Compound; Space group; Case; Theory; Remark; Surface energy [J/m2]
monoclinic Dy₂Ir₂Sn; C2/c; (001) surface; DFT-r2SCAN; -; 1.41
K2Sb4S7; C2/c; (11-1) surface; r²SCAN+rVV10; -; 0.35
monoclinic Ag₂HgGeSeS₃; Cm; (001) surface; DFT-r2SCAN; -; 0.28
tetragonal AgHg₂InTe₄; I4̄; (103) surface; r²SCAN+rVV10; -; 0.38
tetragonal W₂AlSi₃; P4mm; (001) surface; DFT-r2SCAN; -; 2.24
Ca8La; I4/mmm; (301) surface; DFT-r2SCAN; -; 0.50
rhombohedral Zr₆ON; R3̄; (21̄1̄6) surface; DFT-r2SCAN; -; 1.97
CuAgAu2; P4/mmm; (001) surface; DFT-r2SCAN; -; 1.07
triclinic V₂Mo₁₃; P1̄; (101̄) surface; DFT-r2SCAN; -; 3.20
Ti8O2N3; C2/m; (110) surface; DFT-r2SCAN; -; 2.12
orthorhombic CuInSnS₄; Imma; (110) surface; r²SCAN+rVV10; may be polar; 0.67
HfZrO; P21/c; (102) surface; DFT-r2SCAN; -; 1.99